Calculated properties

According to PET-OMAD-S (machine-learned potential), AgAlSeS (space group I212121) has a highest zone-center phonon frequency of the computed cell of 417.2 cm^-1 and an excess enthalpy over a mechanical mixture of I-42d AgAlSe2 and I-42d AgAlS2 of 4.134 meV/atom.

According to PET-OMat-S (machine-learned potential), TiIr4 (space group I4/m) has a highest zone-center phonon frequency of the computed cell of 248.8 cm^-1.

According to PBEsol+U, chalcopyrite CuGaTe2 (space group I-42d) has a highest zone-center phonon frequency of the computed cell of 206.8 cm^-1.

According to GGA-PBEsol, ordered In0.625Ga0.375N (space group Cm) has a highest zone-center phonon frequency of the computed cell of 641.3 cm^-1.

At the r²SCAN level, In5SnBi2SbTe (space group P1) shows a highest zone-center phonon frequency of the computed cell of 184.0 cm^-1 and an excess enthalpy over a mechanical mixture of P1 In5SnSb3Te and P1 In5SnBi3Te of 0.694 meV/atom.

According to r²SCAN, wurtzite BAs (space group P63mc) has a highest zone-center phonon frequency of the computed cell of 709.9 cm^-1.

According to HSE, Ba2Bi2O2TeS2 (space group C2/m) has a highest zone-center phonon frequency of the computed cell of 578.1 cm^-1.

At the r²SCAN level, ordered KNa0.5Li0.5ZnTe2 (space group C222) shows a highest zone-center phonon frequency of the computed cell of 340.8 cm^-1 and an excess enthalpy over a mechanical mixture of I-4m2 KLiZnTe2 and I-4m2 KNaZnTe2 of -0.601 meV/atom.

At the PET-MAD-S 1.6 (machine-learned potential) level, ordered Sn0.5Si0.5 (space group Amm2) shows a highest zone-center phonon frequency of the computed cell of 437.3 cm^-1.

At the r²SCAN level, ZnAlBiTe (space group Cm) shows a highest zone-center phonon frequency of the computed cell of 303.4 cm^-1.

At the r²SCAN level, PbSn3Te2Se2 (space group Cmmm) shows a highest zone-center phonon frequency of the computed cell of 132.6 cm^-1.

According to r²SCAN, BaSrZnTeO6 (space group Cm) has a highest zone-center phonon frequency of the computed cell of 724.2 cm^-1.

At the PET-MAD-S 1.6+D3(BJ) (machine-learned potential) level, ordered CsK0.5Rb0.5Se (space group P-4m2) shows a highest zone-center phonon frequency of the computed cell of 108.7 cm^-1.

At the SevenNet-l3i5 (machine-learned potential) level, BeF2 (space group I-42d) shows a highest zone-center phonon frequency of the computed cell of 776.4 cm^-1.

At the GGA-PBEsol level, Ba2H2AtCl (space group P4mm) shows a highest zone-center phonon frequency of the computed cell of 980.5 cm^-1.

According to r²SCAN, AgZnInTe2Se (space group P1) has a highest zone-center phonon frequency of the computed cell of 218.0 cm^-1 and an excess enthalpy over a mechanical mixture of Cm AgZnInTe3 and Cm AgZnInSe3 of 6.453 meV/atom.